Calculations on ordered In0.75Al0.25P0.5Sb0.5 in P3m1, no. 156 (-1% biaxial strain parallel to (10-10)) with r2SCAN yield a total energy per atom referenced to zero strain of 1.716 meV per atom and a mean in-plane stress (negative in compression) of -1.017 GPa.

Calculations on Nb2La5O12 in C2/m, no. 12 (ε = +2.25% along [100], all other strain components zero) with MACE-MPA-0 (machine-learned potential) yield a total energy per atom referenced to zero strain of 5.180 meV per atom and a stress along the uniaxial loading direction (positive for tension) of 4.605 GPa.

With PBEsol, we obtain for thortveitite-type indium disilicate (+2% uniaxial deformation along [001]) a total energy per atom referenced to zero strain of 2.052 meV per atom and a stress along the uniaxial loading direction (positive for tension) of 2.936 GPa.

With PET-MAD-S 1.6+D3(BJ) (machine-learned potential), we obtain for AlB4N5 in I-4m2 (-1% biaxial strain in the (100) plane) a total energy per atom referenced to zero strain of 3.697 meV per atom and a mean in-plane stress (negative in compression) of -9.025 GPa.

Calculations on ordered Ga0.75Al0.25Te0.25Se0.75 in P3m1, no. 156 (+1.5% biaxial strain parallel to (0001)) with r²SCAN+D3(BJ) yield a total energy per atom referenced to zero strain of 3.928 meV per atom and a mean in-plane stress (negative in compression) of 1.626 GPa.

Calculations on Mo2ReS4Se2 in Cm (-1.5% biaxial strain in the (001) plane) with r²SCAN+D3(BJ) yield a total energy per atom referenced to zero strain of 2.408 meV per atom and a mean in-plane stress (negative in compression) of -1.317 GPa.

With r²SCAN+D3(BJ), we obtain for C14H14N4O6 in P-1, no. 2 (ε = +3% along [100], all other strain components zero) a total energy per atom referenced to zero strain of 0.509 meV per atom and a stress along the uniaxial loading direction (positive for tension) of 0.598 GPa.

Calculations on PdTiGe in P-62m, no. 189 (-1% uniaxial deformation along [1-100]) with PET-OMat-S (machine-learned potential) yield a total energy per atom referenced to zero strain of 0.587 meV per atom and a stress along the uniaxial loading direction (positive for tension) of -1.201 GPa.

With MACE-MPA-0 (machine-learned potential), we obtain for PtCo2 in P-3m1, no. 164 (+1% biaxial strain parallel to (0001)) a total energy per atom referenced to zero strain of 3.722 meV per atom and a mean in-plane stress (negative in compression) of 4.481 GPa.

Calculations on TaZr5Ge4 in P4/m, no. 83 (+1% biaxial strain parallel to (001)) with GAM yield a total energy per atom referenced to zero strain of 2.799 meV per atom and a mean in-plane stress (negative in compression) of 2.500 GPa.

With r2SCAN, we obtain for ordered Y3Ru2Zn0.5Cd0.5 in P4/mmm, no. 123 (-0.75% uniaxial deformation along [001]) (remark: doubtful) a total energy per atom referenced to zero strain of 0.316 meV per atom.

Calculations on Bi2CdK2Rb2 in R-3m, no. 166 (+2% biaxial (10-10) strain at constant perpendicular cell length) with SevenNet-l3i5 (machine-learned potential) yield a total energy per atom referenced to zero strain of 2.702 meV per atom and a mean in-plane stress (negative in compression) of 0.405 GPa.